First-principles data

formula & space group & case & functional & remark & result & experiment \\
\hline
CdRhCe & P-62m & - & DFT-r2SCAN & the magnetic order is undecided & magnetic moment per atom 0.33 μ_B/atom & - \\
(100) Sc15C19 surface & P4/mnc & - & RPBE & - & O adsorption energy (RPBE) -1.557 eV & - \\
Ag2HgSnTe2Se2 & C2 & - & HSE06+D3 & - & ΔHf -0.21 eV per atom & - \\
(110) NbTiBi3O9 surface & P21 & - & DFT-r2SCAN & - & surface energy 0.84 J m-2 & - \\
CaPd3Au2 & P6/mmm & (0001) surface, sites: 1 & RPA, on RPBE's structures & - & E_ads^RPA(CO) -1.72 eV & - \\
Tl3BiTe & P4/nmm & (112) surface, slab: large & the study of adsorption in HSE06+D4 (starting from r2SCAN's structures) & - & E_ads(H) from HSE06+D4 0.33 eV & - \\
Au7Li & Fm-3m & - & DFT-r2SCAN & - & calculated density 16.77 g/cm^3; decomposition energy (negative if stable) 14 meV/atom; energy of cohesion 3.33 eV per atom; DOS(EF) 0.26 per eV per atom & - \\
(10-1) Nb2TiC3 surface & C2/m & - & DFT-r2SCAN & - & electron work function 3.63 eV & - \\
(001) Co2MgLa2 surface & P4/mbm & - & DFT-r2SCAN & - & electron work function 2.19 eV & - \\
Nb36Ga17SiC18 & P-6m2 & - & DFT-r2SCAN & - & elastic shear modulus 112 GPa; Young's modulus 280 GPa & - \\
RbBS2 & R-3c & - & r2SCAN+rVV10 & - & ΔHf -1.02 eV per atom & - \\
Bi3Rh2Ca3 & Cmcm & - & DFT-r2SCAN & - & magnetic moment per atom 0.00 μ_B/atom & - \\
(110) ErSi surface & Pnma & - & DFT-r2SCAN & - & surface energy 1.35 J m-2 & - \\
Ga2Mg2SrN4 & P4/m & neutral Ga-site vacancy (V(Ga)), Ga-rich & DFT-r2SCAN & - & energy of formation 6.15 eV & - \\
Pt7Rh & Fm-3m & - & DFT-r2SCAN & - & ΔHf 0.00 eV per atom & - \\
ordered AlSb0.5As0.5 & P-4m2 & - & r2SCAN+rVV10 & - & calculated density 4.03 g/cm^3; decomposition energy (negative if stable) 37 meV/atom; energy of cohesion 3.72 eV per atom & - \\
(111) Zn6Ru surface & Fm-3m & - & DFT-r2SCAN & - & surface energy 1.14 J m-2 & - \\
wurtzite MgTe & P63mc & - & DFT-HSE06 & - & theoretical smallest direct band-gap energy Eg,dir 3.31 eV & band gap = 3.49 eV (β, wurtzite, direct) \\
ReGa20Sc11O48 & F222 & - & DFT-HSE06 & - & theoretical bandgap energy 2.38 eV & - \\
AlBi6Y17O36 & P1 & - & r2SCAN with spin-orbit coupling & - & VBM spin splitting (r2SCAN) 8 meV; r²SCAN linear spin-splitting constant α_VBM 0.07 eV Å; Rashba contribution to the spin texture at the valence band edge (r2SCAN) 60 %; r2SCAN share of the spin texture along one axis near the VBM 86 %; overall single-axis fraction of the VBM spin texture (r2SCAN) 85 % & - \\
ordered SrHf0.75Ti0.25O3 & Im-3m & - & r2SCAN+rVV10 & - & atomic volume 13.3 Å^3/atom & - \\
BaCaHf7O16 & R3 & - & r2SCAN0 & - & theoretical smallest direct band-gap energy Eg,dir 7.43 eV; calculated density 8.98 g/cm^3; decomposition energy (negative if stable) 31 meV/atom & - \\
BaLaCuO2(BO3) & P4bm & (100) surface & DFT-r2SCAN & may be polar & surface energy 1.64 J m-2 & - \\
In2AgNa2 & R-3m & - & DFT-r2SCAN & - & average vacancy-set energy -0.14 eV & - \\